Simulation summary

Crystal  Symmetry  Case  Functional  Result
ordered In₀.₇₅Ga₀.₂₅Se  Pm  -  PBE+D3(BJ)  minimum distance from Se to its nearest neighbors 2.486 Å; maximum first-shell bond length around selenium 2.682 Å
Al₄Bi₂O₉  Pbam  -2% biaxial strain in the (001) plane  GGA-PBEsol  hole effective mass m_h* harmonically averaged over directions 1.886 m_0; E(ε) − E(0) 7.892 meV/atom; avg. in-plane stress (+ = tension) -5.061 GPa